Task: estimate the HSE06 on r²SCAN geometries result for a Ga atom (bonded to 4 O; 2.55 Å from the defect) at an O vacancy holding two H (charge 0; as one H on metal and a hydroxyl; the missing O was bonded to 3 In; nearest metals In at 2.0 Å, In at 2.1 Å, In at 2.3 Å, Zn at 3.0 Å and Zn at 3.2 Å) in InGaZnO4 in the amorphous state (remark: such values missed their lab check; a learned potential made the glass; it may ionize in a larger cell; includes a lasting rearrangement of the glass).
Answer: quadrupole coupling C_Q of ⁷¹Ga 22.4 MHz